amorphous In-Ga-Zn oxide (In:Ga:Zn = 5:1:6), Ga atom (bonded to 5 O; to 4 O without the defect; 3.46 Å from the defect) at an O vacancy holding one H (charge -1; as H on metal; the missing O was bonded to 4 Zn; nearest metals Zn at 1.8 Å, Zn at 1.9 Å, Zn at 2.1 Å, Zn at 2.1 Å and Ga at 3.5 Å) | LAK on r2SCAN geometries (remark: such values missed their lab check; a learned potential made the glass; it may ionize in a larger cell; metals trap two of the electrons, and in HSE06 such forms are almost never as stable as charge +1) | quadrupole coupling C_Q of ⁷¹Ga: -11.6 MHz
gallium zinc oxide (amorphous, 2 Ga per 1 Zn), Ga atom (bonded to 4 O; 3.85 Å from the defect) at an O vacancy holding one H (charge -1; as H on metal; the missing O was bonded to 2 Ga and 1 Zn; nearest metals Ga at 1.8 Å, Ga at 1.9 Å, Ga at 3.1 Å, Ga at 3.1 Å and Zn at 3.3 Å) | LAK on r2SCAN geometries (remark: such values missed their lab check; a learned potential made the glass; metals trap two of the electrons) | quadrupole coupling C_Q of ⁷¹Ga: -22.6 MHz
amorphous In-Ga-Zn oxide (In:Ga:Zn = 3:2:1), Ga atom (bonded to 5 O; 3.31 Å from the defect) at interstitial H (charge -1; as H on metal; nearest metals In at 1.8 Å, Ga at 2.4 Å, Ga at 2.9 Å, In at 2.9 Å and Zn at 3.0 Å) | HSE06 on r2SCAN geometries (remark: such values missed their lab check; a learned potential made the glass; usually not the lowest form at this charge) | quadrupole coupling C_Q of ⁷¹Ga: -29.4 MHz
Ga₂O₃ in the amorphous state, Ga atom (bonded to 4 O; 3.97 Å from the defect) at an O vacancy holding one H (charge +1; as H on metal; the missing O was bonded to 3 Ga; nearest metals Ga at 1.8 Å, Ga at 2.2 Å, Ga at 2.3 Å, Ga at 3.1 Å and Ga at 3.6 Å) | LAK on r2SCAN geometries (remark: such values missed their lab check; a learned potential made the glass) | quadrupole coupling C_Q of ⁷¹Ga: 22.2 MHz
gallium zinc oxide (amorphous, 1 Ga per 1 Zn), Ga atom (bonded to 4 O at 1.83 to 1.85 Å), defect-free, melt-quenched sample 5 | r2SCAN (remark: such values missed their lab check; a learned potential made the glass) | quadrupole coupling C_Q of ⁷¹Ga: -11.1 MHz | field-gradient asymmetry η: 0.39
amorphous In-Ga-Zn oxide (In:Ga:Zn = 2:3:1), Ga atom (bonded to 4 O at 1.81 to 1.87 Å) (the lower in coupling of 2 such), defect-free, quenched sample 4 | HSE06 on r2SCAN geometries (remark: such values missed their lab check; a learned potential made the glass) | quadrupole coupling C_Q of ⁷¹Ga: -16.5 MHz
amorphous In-Ga-Zn oxide (In:Ga:Zn = 1:4:1), Ga atom (bonded to 4 O at 1.83 to 1.87 Å) (the higher in coupling of 2 such), defect-free, quenched sample 8 | HSE06 on r2SCAN geometries (remark: such values missed their lab check; a learned potential made the glass) | quadrupole coupling C_Q of ⁷¹Ga: 17.4 MHz
amorphous Ga-Zn oxide (Ga:Zn = 5:1), Ga atom (bonded to 4 O; to 5 O without the defect; 3.69 Å from the defect) at an O vacancy with one H 3.9 Å away (charge +1; as H on metal; the missing O was bonded to 3 Ga; the metals nearest to the vacant site are Ga at 1.8 Å, Ga at 2.1 Å, Ga at 2.4 Å, Ga at 2.9 Å and Ga at 3.2 Å) | HSE06 on r2SCAN geometries (remark: such values missed their lab check; a learned potential made the glass) | quadrupole coupling C_Q of ⁷¹Ga: -21.6 MHz
amorphous In-Ga oxide (In:Ga = 1:5), Ga atom (bonded to 4 O; 2.39 Å from the defect) at interstitial H (charge +1; as a hydroxyl; nearest metals Ga at 2.4 Å, Ga at 2.5 Å, Ga at 2.6 Å, Ga at 2.8 Å and Ga at 3.1 Å) | LAK on r2SCAN geometries (remark: such values missed their lab check; a learned potential made the glass; includes a lasting rearrangement of the glass) | quadrupole coupling C_Q of ⁷¹Ga: -17.4 MHz
indium gallium oxide (amorphous, 1 In per 2 Ga), Ga atom (bonded to 4 O; 2.88 Å from the defect) at an O vacancy (charge 0; the missing O was bonded to 3 Ga; nearest metals Ga at 1.6 Å, Ga at 1.7 Å, Ga at 2.3 Å, Ga at 2.9 Å and Ga at 3.1 Å) | HSE06 on r2SCAN geometries (remark: such values missed their lab check; a learned potential made the glass) | quadrupole coupling C_Q of ⁷¹Ga: -20.6 MHz
amorphous oxide with a metal composition of In:Ga:Zn = 1:3:2, Ga atom (bonded to 4 O; 2.94 Å from the defect) at interstitial H (charge +1; as a hydroxyl; nearest metals Zn at 2.3 Å, In at 2.6 Å, Ga at 2.8 Å, Zn at 2.9 Å and Ga at 2.9 Å) | r2SCAN (remark: such values missed their lab check; a learned potential made the glass; includes a lasting rearrangement of the glass; the sign means little, as η is near 1) | quadrupole coupling C_Q of ⁷¹Ga: 11.1 MHz | field-gradient asymmetry η: 0.96
gallium zinc oxide (amorphous, 1 Ga per 2 Zn), Ga atom (bonded to 4 O; 3.90 Å from the defect) at an O vacancy holding one H (charge -1; as H on metal; the missing O was bonded to 1 Ga and 2 Zn; nearest metals Zn at 1.3 Å, Zn at 2.0 Å, Ga at 2.7 Å, Ga at 3.2 Å and Ga at 3.4 Å) | LAK on r2SCAN geometries (remark: such values missed their lab check; a learned potential made the glass; metals trap two of the electrons, and in HSE06 such forms are almost never as stable as charge +1) | quadrupole coupling C_Q of ⁷¹Ga: 10.3 MHz